Simulation summary

When La4IrTe3 (space group #13) is calculated with r2SCAN+rVV10, the E_f is -1.6 eV per atom.

We ran r2SCAN+rVV10 on Na3Ca2NbSe6 (space group #12) and found that its E_f is -1.5 eV per atom.

When Ca2Rh4Ge3Sb (space group #115) is calculated with r2SCAN meta-GGA, the E_f is -0.8 eV per atom.

We ran r2SCAN meta-GGA on Sr4Th3PuN8 (space group #166) and found that its E_f is -1.5 eV per atom.

When KAg2CuTe2 (space group #12) is calculated with r2SCAN+rVV10, the E_f is -0.4 eV per atom.

We ran r2SCAN meta-GGA on SrGeTeO6 (space group #149) and found that its E_f is -2.0 eV per atom.

We ran r2SCAN+rVV10 on C15H12S8 (space group #14) and found that its E_f is 0.1 eV per atom.

We ran r2SCAN meta-GGA on NbMoN (space group #129) and found that its E_f is -0.9 eV per atom.

We ran r2SCAN meta-GGA on Zr2Mn12P7 (space group #174) and found that its E_f is -0.7 eV per atom.

When Ba3PuO6 (space group #14) is calculated with r2SCAN+U, the E_f is -3.0 eV per atom. As measured, Ba3PuO6 (phase not stated) has a formation enthalpy of -2997 kJ/mol, or -3.1062 eV/atom (single crystal, 298.15 K).

When Li7PaSe6 (space group #146) is calculated with r2SCAN meta-GGA, the E_f is -1.5 eV per atom.

When Ca3Au2Bi2 (space group #65) is calculated with r2SCAN+rVV10, the E_f is -0.9 eV per atom.

When Ni5Pd3 (space group #123) is calculated with r2SCAN meta-GGA, the E_f is 0.0 eV per atom.

We ran r2SCAN meta-GGA on V5Pt4Ga (space group P4/mmm) and found that its E_f is -0.6 eV per atom.

When TaFeOsAl (space group F-43m) is calculated with r2SCAN meta-GGA, the E_f is -0.5 eV per atom.

We ran r2SCAN+rVV10 on Sr4InS5 (space group I4) and found that its E_f is -2.1 eV per atom.

We ran r2SCAN meta-GGA on LaSc2Ir2 (space group #139) and found that its E_f is -0.9 eV per atom.

When Li2DyIO6 (space group #148) is calculated with r2SCAN meta-GGA, the E_f is -1.9 eV per atom.

When Na5NpS5 (space group #12) is calculated with r2SCAN meta-GGA, the E_f is -1.4 eV per atom.

When TlYGa2I6 (space group #146) is calculated with r2SCAN+rVV10, the E_f is -0.9 eV per atom.

We ran r2SCAN meta-GGA on Zr6ZnIn5 (space group #65) and found that its E_f is -0.4 eV per atom.

When Ti2RuIr (space group #225) is calculated with r2SCAN meta-GGA, the E_f is -0.9 eV per atom.

We ran r2SCAN meta-GGA on ScRuRhIn (space group #47) and found that its E_f is -0.7 eV per atom.

We ran r2SCAN meta-GGA on Sc3RhZn2 (space group #65) and found that its E_f is -0.6 eV per atom.